Task: estimate the hybrid DFT (HSE06) result for Ga on Si's site next to Ga on Si's site in alpha-quartz SiO2 (P3221) (charge -1, spin 1/2, about C1 symmetry, nucleus: Si with 4 O at 1.59 to 1.62 Å, 3.99 Å from the atom with the most spin) (remark: the isotropic part lacks core polarization).
Answer: A_iso(²⁹Si) 0.53 MHz and anisotropic ²⁹Si hyperfine constant b (A∥ = a + 2b) -0.26 MHz

Task: estimate the hybrid DFT (HSE06) result for the Sn–Co complex (Sn_Si–Co_i) in Si (charge +1, spin 1, about C2v symmetry, nucleus: Si with 3 Si at 2.34 to 2.37 Å, 1 Co at 2.49 Å and 1 Sn at 2.57 Å, 2.49 Å from the atom with the most spin, mean of 2 alike) (remark: the isotropic part lacks core polarization).
Answer: A_iso(²⁹Si) -7.12 MHz and anisotropic ²⁹Si hyperfine constant b (A∥ = a + 2b) 1.01 MHz

Q: What does DD-PBE0 on HSE06 geometries give for substitutional Ag on the Si site (Ag_Si) in zinc blende Si0.5Ge0.5 (F-43m, No. 216) (an ordered alloy, charge +1, spin 1, about Cs symmetry, nucleus: Si with 4 Ge at 2.37 to 2.40 Å, 4.72 Å from the atom with the most spin, mean of 2 alike) (remark: the isotropic part lacks core polarization)?
A: The A_iso(²⁹Si) is -2.07 MHz and the anisotropic ²⁹Si hyperfine constant b (A∥ = a + 2b) is -2.03 MHz.

Q: What does DD-PBE0 on HSE06 geometries give for Ti on Hf's site next to a vacancy of O in HfSiO4 (I41/amd) (charge +1, spin 1/2, about Cs symmetry, nucleus: Si with 4 O at 1.63 to 1.65 Å, 3.56 Å from the atom with the most spin) (remark: the isotropic part lacks core polarization)?
A: The A_iso(²⁹Si) is -6.23 MHz and the anisotropic ²⁹Si hyperfine constant b (A∥ = a + 2b) is -0.61 MHz.

Q: What does hybrid DFT (HSE06) give for Mn on Si's site in Si2N2O (Cmc21) (charge -2, spin 5/2, about C1 symmetry, nucleus: Si with 1 O at 1.64 Å and 3 N at 1.65 to 1.75 Å, 3.07 Å from the atom with the most spin) (remark: the isotropic part lacks core polarization)?
A: The A_iso(²⁹Si) is -3.14 MHz and the anisotropic ²⁹Si hyperfine constant b (A∥ = a + 2b) is -0.51 MHz.

Task: estimate the r²SCAN on HSE06 geometries result for the N–Ti complex (N_C–Ti_Si) in 4H-SiC (4H polytype, charge 0, spin 1/2, on the hexagonal site of C and the quasi-cubic site of Si, about Cs symmetry, nucleus: Si with 4 C at 1.85 to 1.91 Å, 3.22 Å from the atom with the most spin) (remark: the isotropic part lacks core polarization).
Answer: A_iso(²⁹Si) -43.8 MHz and anisotropic ²⁹Si hyperfine constant b (A∥ = a + 2b) -1.77 MHz

Task: estimate the PBEsol on HSE06 geometries result for the C–Si complex (C_N–Si_N) in β-Si3N4 (charge +1, spin 1/2, on the N site with 3 Si at a mean 1.73 Å and the N site with 3 Si at a mean 1.73 Å, about C1 symmetry, nucleus: Si with 1 C at 1.88 Å and 3 Si at 2.21 to 2.32 Å, part of the defect and with the most spin) (remark: this charge is never the stable one; the isotropic part lacks core polarization).
Answer: A_iso(²⁹Si) -10.8 MHz and anisotropic ²⁹Si hyperfine constant b (A∥ = a + 2b) -49.7 MHz